crystal	symmetry	functional	modulus of rigidity (G) [GPa]	Young's modulus E [GPa]
rhombohedral BeB$_2$O$_4$	R$\bar{3}$, no. 148	r2SCAN meta-GGA	172	425
cubic InMnRu$_2$	Fm$\bar{3}$m, no. 225	r2SCAN meta-GGA	94	242
tetragonal IrTi$_3$O$_8$	P$\bar{4}$2$_1$m, no. 113	r²SCAN+U	103	271
tetragonal BeLi$_2$GeSe$_4$	I$\bar{4}$, no. 82	r²SCAN+rVV10	21	55